First-principles data

N on O's site in amorphous Ga2O3, at an O site originally bonded to Ga at 1.82 Å, Ga at 1.91 Å, Ga at 1.95 Å, Fermi level at the conduction band minimum, against ½N2 and ½O2 / HSE06 (relaxed in HSE06) (remark: a learned potential made the glass; not checked against measurements, and a related check on crystals missed; one site in one model) / E$_{f}$ (q = +1) 6.51 eV / E$_{f}$ (q = 0) 4.90 eV / E$_{f}$ (q = -1) 3.67 eV
bare NiAl(110), C atom (bonded to 3 H and Al; one of 2 alike) of intact adsorbed AlMe3, coverage 1.08 per nm² / PBEsol ΔSCF on r²SCAN+rVV10 geometries (remark: its lab check passed, but had no case like this) / E$_{B}$(C 1s) (E$_{F}$ = 0, calibrated to one experimental line) 282.88 eV
amorphous SiO2 with 4.1 F per nm², etch step (*O)2SiF2 + CH3F(g) → (*O)SiF3 + *OCH3 (CH3F breaking the Si-O back bond), at the Si that starts bonded to F at 1.56, F at 1.58, O at 1.60 and O at 1.61 Å, whose 1.61 Å bond breaks, 1.45 nm² cell / HSE06-D3(BJ)//r²SCAN+rVV10 with a ωB97M-V cluster correction (remark: r2SCAN+rVV10 missed its lab check on barriers; one patch of a glass that a learned potential made; one site of one small amorphous model; the surface is metastable, as it has a lower form) / E$_{act}$ (adsorbed reactants → TS) 2.52 eV / transition-state energy relative to the separated reactants 2.22 eV / reverse barrier 2.51 eV / overall activation energy (maximum energy increase from any state to any subsequent state) 2.52 eV
YAG (yttrium aluminum garnet), S-on-O substitution (S$_\text{O}$) / G0W0 from r²SCAN + r²SCAN relaxation energies (remark: an unsure finite-size correction; the host's gap may be too narrow; not converged with the cell's size; not checked against measurements) / transition level (6+/4+) above E$_{v}$ 1.40 eV / transition level (4+/2+) above E$_{v}$ 1.95 eV
amorphous Si$_{3}$N$_{4}$ surface with 4.3 NH$_{2}$ nm⁻² and 4.3 NH nm⁻², reaction BuNH2 → C4H10N* + H* (by N-H scission, opening one of the surface's Si-N bonds; BuNH2 = butylamine), 1.16 nm² cell, gas at 10 Pa / transition-state theory on optB88-vdW//r²SCAN+rVV10 (remark: r2SCAN+rVV10 missed its lab check on sticking probabilities; its edge-sharing tetrahedra may be unusually reactive; one patch of a glass that a learned potential made; the product can fall back, so it assumes a further step that takes 1 s; the slab has a lower form; with estimated vibrations) / log₁₀ of the net reaction rate per surface site (s⁻¹) at 150 °C, side reactions ignored -9.0 / log₁₀ of the net reaction rate per surface site (s⁻¹) at 250 °C, side reactions ignored -8.5 / log₁₀ of the net reaction rate per surface site (s⁻¹) at 350 °C, side reactions ignored -9.4 / log₁₀ of the net reaction rate per surface site (s⁻¹) at 450 °C, side reactions ignored -10.1
isolated Cr⁰–Mo⁰ atom pair, lowest electronic state found / scalar-relativistic r²SCAN / splitting between the two lowest-energy electron configurations found (R = 1.1 Å) 0.93 eV / splitting between the two lowest-energy electron configurations found (R = 1.2 Å) 0.80 eV / splitting between the two lowest-energy electron configurations found (R = 1.3 Å) 0.77 eV / splitting between the two lowest-energy electron configurations found (R = 1.4 Å) 0.83 eV / splitting between the two lowest-energy electron configurations found (R = 1.5 Å) 0.96 eV
1,3-dimethylimidazol-2-ylidene adsorbed on Si(100)-(2×1), with one OH and one H on each dimer, and every OH on the same side of the row, coverage 0.85 per nm², reacted: C5H9N2 (with H from the surface, unbound) / HSE06-D3//r²SCAN+rVV10 (remark: not checked against measurements; other products may be lower) / reactive adsorption energy relative to the gas-phase molecule (negative = exothermic) -1.22 eV
adsorbed CCHCHC on Mo(321) / rev-vdW-DF2 / q$_{ads}$ (Bader) -2.04 e / ΔΦ$_{ads}$ at an area of 1.11 nm² per adsorbate -0.18 eV / largest harmonic frequency of the adsorbed species 3016 1/cm
amorphous mixed oxide of indium, gallium and zinc in the atomic proportions 1:3:6, O atom (neighbours Ga at 1.82 Å (which has 4 O), Zn at 1.95 Å (4 O), Zn at 1.99 Å (4 O); 2.77 Å from the defect) at an O vacancy (charge +2; the missing O was bonded to 1 In, 2 Ga and 1 Zn; nearest metals Zn at 2.3 Å, In at 2.6 Å, Ga at 2.8 Å, Ga at 2.9 Å and Ga at 3.1 Å) / r²SCAN ΔSCF (remark: not checked against measurements; a learned potential made the glass; without the cell's charged background, about 0.2 eV higher per unit of positive charge) / ΔBE(O 1s) relative to the O mean in the defect-free film 0.15 eV
nitrided SiO$_{2}$ film on the polar 4H-SiC surfaces, C atom (bonded to 2 H at 1.08 to 1.10 Å and 2 Si at 1.94 to 1.98 Å; bonded to the added H; 0.7 Å into the amorphous SiO2 from the interface at the Si face (0001) of 4H-SiC) at interstitial H (charge +1; 1.6 Å into the amorphous SiO2 from the interface at the Si face (0001) of 4H-SiC) in a stack / PBEsol ΔSCF on HSE06 geometries (remark: atoms' shifts narrowly missed their lab check; one small model of the interface; includes this model's interface dipole) / ΔBE(C 1s) vs. the interior average of defect-free 4H-SiC 0.74 eV / initial-state part of ΔE$_{B}$(C 1s) w.r.t. the mean E$_{B}$ of interior sites in 4H-SiC with the defect absent 0.44 eV / screening contribution to the C 1s binding-energy shift, referenced to the average peak position inside the 4H-SiC without the defect 0.30 eV
HfSiO4 (I41/amd), Ta on Hf's site, in the growth that favours it most, with chemical potentials relative to the elements of -0.56 eV for Ta and -3.44 eV for Hf / r²SCAN with HSE06 band edges (remark: not checked against measurements) / energy of formation for net charge +1 with the electron chemical potential at the VBM -3.79 eV / energy of formation for net charge 0 with the electron chemical potential at the VBM 1.03 eV / energy of formation for net charge -1 with the electron chemical potential at the VBM 7.35 eV / formation energy for E$_{F}$ in the middle of the band gap -0.16 eV
a parallel bilayer of BN sliding from Ab Bc to Ab Ca stacking, under a vertical pressure of 8 GPa, sites lettered from the bottom, anions in capitals / r²SCAN+rVV10 (remark: not checked against measurements) / E$_{DW}$ (shear wall, FK model) 1.305 eV/nm / E$_{DW}$ (tensile wall, FK model) 2.079 eV/nm / width of a tensile stacking boundary according to the Frenkel-Kontorova model 6.26 nm